First-principles data

Task: estimate the r2SCAN result for Br substituting for Te in CdHg3SeTe3 (R3m) (1 in 12).
Answer: a-axis lattice constant 9.200 Å, cell parameter along the c axis 11.25 Å, average of the 4 shortest interatomic distances from the doping site 3.090 Å and relative variation of the volume per atom 1.265 %